First-principles data

DFT (PBE) predicts that NaLiSi2 in Imm2 has a ΔH_f of 0.26 eV atom⁻¹. DFT (PBEsol) gives BaCaYBiO6 in F-43m (remark: doubtful: it includes the strain energy of another functional's geometry) a ΔH_f of -2.38 eV atom⁻¹. RPBE predicts that AgAu2Sn in F-43m has a ΔH_f of -0.02 eV atom⁻¹. DFT-LDA gives Ge2N2O in Cmc2_1 (remark: doubtful: it includes the strain energy of another functional's geometry) a ΔH_f of -0.79 eV atom⁻¹. DFT (PBE) gives HfZrSi2O8 in C222 a ΔH_f of -2.89 eV atom⁻¹. DFT-LDA gives B2 WMo in Pm-3m a ΔH_f of -0.01 eV atom⁻¹. DFT-LDA gives CdMg3O4 in Pm (remark: doubtful: it includes the strain energy of another functional's geometry) a ΔH_f of -2.30 eV atom⁻¹. DFT (PBEsol) gives InGaP2 in P3m1 a ΔH_f of -0.26 eV atom⁻¹. WC gives SnSi4 in R3m a ΔH_f of 0.12 eV atom⁻¹. SCAN gives NiHfO3 in R-3 (spins ferromagnetic) (remark: doubtful: it includes the strain energy of another functional's geometry) a ΔH_f of -2.78 eV atom⁻¹. r2SCAN meta-GGA predicts that HfSnO4 in Pnc2 (remark: doubtful: it includes the strain energy of another functional's geometry) has a ΔH_f of -2.88 eV atom⁻¹. DFT (PBE) gives TiWAl2Co2 in Pm a ΔH_f of -0.29 eV atom⁻¹. rev-vdW-DF2 predicts that WVS2Se2 in P3m1 has a ΔH_f of -0.82 eV atom⁻¹. r2SCAN meta-GGA gives Pb2Ge3Si7 in Cm a ΔH_f of 0.20 eV atom⁻¹. DFT-LDA gives TlCuZrN2 in P-4m2 a ΔH_f of -0.43 eV atom⁻¹. DFT (PBE) predicts that HfWO5 in Pmn2_1 (remark: doubtful: it includes the strain energy of another functional's geometry) has a ΔH_f of -2.59 eV atom⁻¹. MACE-MPA-0 (machine-learned potential) predicts that Cd3PAs in Cmme has a ΔH_f of 0.09 eV atom⁻¹. SevenNet-0 (machine-learned potential) gives WV2CrN4 in P-3m1 a ΔH_f of -0.72 eV atom⁻¹. PET-OMAD-S (machine-learned potential) predicts that cubic BAs has a ΔH_f of -0.02 eV atom⁻¹. r2SCAN meta-GGA predicts that HfTi3AlN3 in P-6m2 has a ΔH_f of -1.65 eV atom⁻¹. DFT (PBEsol) gives SbGa4As5 in I-4 a ΔH_f of -0.10 eV atom⁻¹. PBE+D3(BJ) predicts that MoReS2Te2 in P-6m2 has a ΔH_f of -0.38 eV atom⁻¹. DFT (PBEsol) predicts that YAl3N4 in Pm has a ΔH_f of -1.57 eV atom⁻¹. DFT (PBEsol) gives NiCo2S4 in Fd-3m a ΔH_f of -0.59 eV atom⁻¹.